monoclinic NbO2 in P2_1/c, conduction electrons by r2SCAN with spin–orbit coupling (remark: The undoped crystal's own electrons and holes change the coefficient by 10 μV/K or more up to 10¹⁸ per cm³ at 300 K, up to 10²⁰ at 600 K and up to 10²⁰ at 900 K, and the second set's often at heavier doping and lower temperature too. Those values hang on the gap, and on giving electrons and holes the same relaxation time. r2SCAN usually makes a gap too narrow. HSE06 gives these bands a gap of 0.99 eV) -> S (600 K, doping 1e+18 cm⁻³) -214 μV/K, S (600 K, doping 1e+19 cm⁻³) -249 μV/K, S (600 K, doping 1e+20 cm⁻³) -316 μV/K, S (600 K, doping 1e+21 cm⁻³) -150 μV/K
α-SrUO4 by r2SCAN -> root-mean-square displacement of Sr along one axis at 0 K 0.037 Å, root-mean-square displacement of U along one axis at 0 K 0.025 Å, root-mean-square displacement of O along one axis at 0 K 0.056 Å
orthorhombic Y3Si in Pnma by r2SCAN -> pressure coefficient of the highest-frequency mode 5.4 cm-1/GPa, Grüneisen parameter of the highest-frequency mode 1.07, minimum mode Grüneisen parameter for frequencies at or above 50 cm-1 -0.6, bulk modulus 57 GPa
orthorhombic Ba2YInO5 in Cmc2_1, conduction electrons by r2SCAN with spin–orbit coupling -> S (600 K, doping 1e+18 cm⁻³) -473 μV/K, S (600 K, doping 1e+19 cm⁻³) -279 μV/K, S (600 K, doping 1e+20 cm⁻³) -112 μV/K
Bi2MgPtO6 in P21/c, at 600 K by r2SCAN -> lattice thermal conductivity κL 2.3 W/m-K, isotopically pure κph 2.3 W/m-K, phonon thermal conductivity for a grain size of 100 nm 1.9 W/m-K, phonon thermal diffusivity Dph 0.73 mm²/s, volumetric specific heat at constant volume 3.10 MJ/(m³ K), specific-heat-weighted anharmonic phonon linewidth in percent of frequency 6.4
monoclinic BaBr2·2H2O in C2/c by r2SCAN -> average on-site force constant of Ba 69 N/m, average on-site force constant of O 555 N/m, average on-site force constant of H 267 N/m, average on-site force constant of Br 38 N/m
tetragonal Ba3Hf2Se7 in I4/mmm, hole carriers by r2SCAN with spin–orbit coupling (remark: The undoped crystal's own electrons and holes change the coefficient by 10 μV/K or more up to 10¹⁸ per cm³ at 600 K and up to 10¹⁹ at 900 K, and the second set's often at heavier doping and lower temperature too. Those values, of which some even have their sign reversed, hang on the gap, and on giving electrons and holes the same relaxation time. r2SCAN usually makes a gap too narrow. HSE06 gives these bands a gap of 0.94 eV) -> S (600 K, doping 1e+18 cm⁻³) 392 μV/K, S (600 K, doping 1e+19 cm⁻³) 453 μV/K, S (600 K, doping 1e+20 cm⁻³) 271 μV/K, S (600 K, doping 1e+21 cm⁻³) 145 μV/K
Ag2Bi2Al2S3Cl8 in P-62c by r2SCAN+rVV10 and r2SCAN -> maximum longitudinal piezoelectric modulus e 0.08 C m⁻², largest longitudinal piezoelectric charge coefficient 5.7 pC/N, unsigned hydrostatic piezo coefficient dh 0.0 pC/N, maximum longitudinal piezoelectric voltage coefficient g33* 64.0 mV m/N, max. thickness-mode k² 0.2 %, maximum effective transverse piezoelectric coefficient e31,f 0.14 C m⁻²
dolomite-type MgSn(BO3)2 by r2SCAN -> percentage change in lattice constant a for a volume change of 1% 0.23, per cent change in c-axis length for a unit-cell volume change of 1 per cent 0.54
hexagonal Ca3Mn(SO4)2(OH)6·3H2O in P6_3/mmc by r2SCAN+U and HSE06 -> high-frequency dielectric constant 2.63, ε_ionic 3.59, RI 1.62, birefringence δ 0.025, optical reflectivity at photon energies below Eg 0.056, electronic polarizability αe 28.3 Å³ per formula unit [experimental value: Ca3Mn(OH)6(SO4)2(H2O)3 (P-62c): refractive index 1.682 (at 589 nm, greatest principal value)]
tetragonal YNiC in P4_2/mmc by r2SCAN -> total e–ph coupling constant 0.12, partial λ of the lowest three phonon branches relative to λ_tot 22 %, Tc 0.00 K, anisotropic superconducting transition temperature 0.00 K, Sommerfeld constant γ including the electron-phonon factor (1 + λ) 2.9 mJ/(K² mol of formula units), DOS at EF summed over both spin channels 0.37 per eV per atom
orthorhombic CdVO3 in Pnma, at 600 K by r2SCAN+U -> intragranular κ_lat along the a axis (grain size 100 nm) 1.2 W/m-K, κL ∥ b (within one 100 nm grain) 2.5 W/m-K, lattice thermal conductivity along the c axis within a single 100 nm grain 1.2 W/m-K
Zr2Se3S in Pmn21 by r2SCAN -> NLO coefficient d_powder 12.9 pm/V, d_max for E(2ω) ∥ E(ω) 26.1 pm/V, Miller's delta 0.020 pm/V
monoclinic CaO2 in C2/c, hole carriers by r2SCAN with spin–orbit coupling -> maximum S²σ/τ at room temperature 24 ×10¹⁰ W/(m K² s), maximum S²σ/τ at 600 K 38 ×10¹⁰ W/(m K² s), maximum S²σ/τ at 900 K 42 ×10¹⁰ W/(m K² s)
hexagonal LiZnSb in P63mc by r2SCAN -> NLO coefficient d_powder 166 pm/V, d_max for E(2ω) ∥ E(ω) 409 pm/V, Miller's delta 0.069 pm/V
cubic SrCu3Mn4O12 in Im-3, at 600 K by r2SCAN+U -> frequency below which phonons contribute 50% of κL in 100 nm grains 114 1/cm, frequency below which phonons contribute 90% of κL in 100 nm grains 290 1/cm